WMo3Te8 (Imm2) (+1.5% equibiaxial strain in (010), other strain components zero) was studied in r2SCAN+rVV10, where its directional harmonic mean hole mass ⟨1/m_h*⟩⁻¹ equals 1.236 m0, its strain energy equals 5.395 meV atom⁻¹ and its mean in-plane stress σ_∥ (positive = tensile) equals 2.286 GPa.

Within DFT (LDA), Co2RuMgC (P4/mmm) (+3% equibiaxial strain in (001), other strain components zero) is found to have a strain energy of 30.14 meV atom⁻¹ and a mean in-plane stress σ_∥ (positive = tensile) of 12.15 GPa.

Within DFT (r2SCAN), Au7Ni2 (P-31m) is found to have a crystal density of 17.16 g/cc, an average nearest-neighbor distance of 2.724 Å, a length of lattice vector a of 4.960 Å, a lattice parameter c of 6.797 Å and an average nearest-neighbor distance at the 12-coordinate Ni site of 2.791 Å.

AlAg6In (P4/mmm) was studied in DFT (PBEsol), where its near-Fermi-level density of states (DOS, window half-width ≈ 0.2 eV) equals 0.256 states/eV per atom.